DFT results

crystal  space group  system  theory  remark  result
Ge11Si  C2  Ge-site P (site 4 of 8), site fraction 1/33  r²SCAN  -  lattice parameter along the a axis 5.661 Å; unit cell dimension b 16.96 Å; unit-cell parameter c 5.659 Å; mean dopant–neighbour distance over the 4 closest atoms 2.425 Å; relative variation of the volume per atom 0.419 %
AgCu9  C2/m  (010) surface, 7.2 Å film  HSE  -  computed band gap 0.00 eV
InGa2Bi3  P2/m  -  r²SCAN  -  D(E) averaged from about 0.4 eV below to about 0.4 eV above EF 0.467 states/eV per atom; mixing energy relative to InBi and GaBi in the P4/mmm structure 3.587 meV per atom
Al2B5N7  Cm  neutral N vacancy (site 4 of 4), vs. pure elements, 42 atoms/cell  MACE-MPA-0 (machine-learned potential)  doubtful: it includes the strain energy of another functional's geometry  defect formation enthalpy ΔHf 6.46 eV